DFT results

LiInO2 [I41/amd], +2.4% biaxial strain in the (001) plane | GGA-PBE | minimum optical phonon frequency ω<sub>min</sub> at the Γ point (imaginary modes negative): 130.6 cm^-1 | ⟨ε<sub>∞</sub>⟩: 4.544 | n<sub>∞</sub> (orientational average): 2.132 | refractive index difference n<sub>e</sub> − n<sub>o</sub>: -0.028